First-principles data

According to LAK, TaMoSi3C5 [R3m] has a mean density of states in a window of roughly ±0.2 eV centred on E_F of 0.329 states/eV per atom. According to PBEsol+SOC, Ba2Ta2Se2OF2 [I4/mmm] has a mean density of states in a window of roughly ±0.2 eV centred on E_F of 0.409 states/eV per atom. At the r²SCAN-L level, Gd3AlC [Pm-3m] shows a mean density of states in a window of roughly ±0.2 eV centred on E_F of 0.421 states/eV per atom, a spin polarization near the Fermi level of -19.25 % and a maximum site-projected spin moment of 6.790 μ_B. According to AM05+SOC, Mg2In [Pmmn] has a mean density of states in a window of roughly ±0.2 eV centred on E_F of 0.369 states/eV per atom. According to DFT (r2SCAN), CdHfSb [P4/nmm] has a mean density of states in a window of roughly ±0.2 eV centred on E_F of 0.401 states/eV per atom. At the WC level, InAl2P2Sb [P3m1] shows a mean density of states in a window of roughly ±0.2 eV centred on E_F of 0.129 states/eV per atom. According to DFT (LDA), Zr2Ni2Ga [Cmmm] has a mean density of states in a window of roughly ±0.2 eV centred on E_F of 0.802 states/eV per atom. At the DFT-PBEsol level, Zr3AgZn2 [P4/mmm] (-1.6% equibiaxial strain in (001)) shows a mean density of states in a window of roughly ±0.2 eV centred on E_F of 0.676 states/eV per atom, an E_strained − E_unstrained of -0.534 meV atom⁻¹ and a half-trace of the in-plane stress tensor (compression negative) of 0.721 GPa. According to HISS+SOC, YZrZn6 [P-6m2] has a mean density of states in a window of roughly ±0.2 eV centred on E_F of 0.370 states/eV per atom. According to hybrid DFT (HSE06), Nd2BiO2 [I4/mmm] has a mean density of states in a window of roughly ±0.2 eV centred on E_F of 0.814 states/eV per atom, a spin polarization near the Fermi level of 85.40 % and a maximum site-projected spin moment of 3.037 μ_B. According to PBEsol+SOC, LaPt2Si2 [I4/mmm] has a mean density of states in a window of roughly ±0.2 eV centred on E_F of 0.588 states/eV per atom. At the DFT-PBEsol level, RuCu8 [I4/mmm] shows a mean density of states in a window of roughly ±0.2 eV centred on E_F of 0.692 states/eV per atom. According to hybrid DFT (HSE06), NiAs-type NbS [P63/mmc] has a mean density of states in a window of roughly ±0.2 eV centred on E_F of 0.546 states/eV per atom and a mean carrier speed at the Fermi energy of 6.617 10⁵ m/s. At the DFT (r2SCAN) level, TiSnTe [P4/nmm] shows a mean density of states in a window of roughly ±0.2 eV centred on E_F of 0.374 states/eV per atom, a free-carrier plasma energy averaged over all directions of 1.732 eV, an ω_p (basal plane) of 2.083 eV, an intraband plasma frequency ω_p (E ∥ c) of 0.563 eV, a ⟨ρλ⟩ (orientational average) of 54.62 10⁻¹⁶ Ω m² and an in-plane ρ_0 × λ (⊥ c) of 38.27 10⁻¹⁶ Ω m². According to DFT (r2SCAN), SrAu2CuGe [Imm2] (fixed SrAu2AgGe cell) has a mean density of states in a window of roughly ±0.2 eV centred on E_F of 0.406 states/eV per atom, a free-carrier plasma energy averaged over all directions of 4.736 eV and a ⟨ρλ⟩ (orientational average) of 16.26 10⁻¹⁶ Ω m². According to SCAN, ScTiAl6 [P4/mmm] has a mean density of states in a window of roughly ±0.2 eV centred on E_F of 0.345 states/eV per atom.